The (100) face of BaCuSn3 intermetallic (I4mm) (9.8 Å film) was studied in HSE12 (remark: doubtful), where its DOS within ~0.2 eV of EF equals 0.187 states/eV per atom.

Within r2SCAN, the (110) face of YZr4Ru5 intermetallic (P4/mmm) (4.6 Å film) is found to have a DOS within ~0.2 eV of EF of 0.759 states/eV per atom.

The (010) face of yttrium hafnium nitride (Y5HfN6) (C2/m) (15.2 Å film) was studied in optB88-vdW, where its DOS within ~0.2 eV of EF equals 0.241 states/eV per atom.

Within PBEsol, the (10-11) face of praseodymium aluminum silicide (PrAl2Si2) (P-3m1) (6.4 Å film) (remark: doubtful) is found to have a DOS within ~0.2 eV of EF of 1.558 states/eV per atom.

Within HSE06, CoAuSn4 intermetallic (R-3m) is found to have a DOS within ~0.2 eV of EF of 0.345 states/eV per atom.

Within HSE06, the (100) face of V4Cr5 intermetallic (I4/mmm) (8.6 Å film) is found to have a DOS within ~0.2 eV of EF of 0.671 states/eV per atom.

Within HSE06, ordered Si0.5Sn0.5 (I2_13) is found to have a DOS within ~0.2 eV of EF of 0.282 states/eV per atom.

The (110) face of CaY4Rh5 intermetallic (P4/mmm) (9.6 Å film) was studied in r2SCAN, where its DOS within ~0.2 eV of EF equals 0.570 states/eV per atom.